Calculated properties

With PBE+D3(BJ), we obtain for a neutral P antisite on the Si site in Cs₂SiAsP in Ima2, orthorhombic (30-atom cell) a calculated largest eigenvalue gap in the neighborhood of the Fermi level of 0.572 eV and a calculated occupied-unoccupied gap of 0.066 eV.

With DFT (r2SCAN), we obtain for Mg on the Sc site (4-fold site) in AlGaSc₂O₆ in Cm, monoclinic (12.5% Mg) a calculated largest eigenvalue gap in the neighborhood of the Fermi level of 2.936 eV and a calculated occupied-unoccupied gap of 0.452 eV.

With HSE06@PBE, we obtain for a neutral vacant O site (next to 2 Ge and 1 Si) in GeSiO₄ in Cmmm, orthorhombic (24-atom cell) a calculated largest eigenvalue gap in the neighborhood of the Fermi level of 3.344 eV and a calculated occupied-unoccupied gap of 3.344 eV.

With DFT (r2SCAN), we obtain for Si on the Al site in AlInSc₂O₆ in R3, rhombohedral (1 in 4) a calculated largest eigenvalue gap in the neighborhood of the Fermi level of 3.991 eV and a calculated occupied-unoccupied gap of 0.000 eV.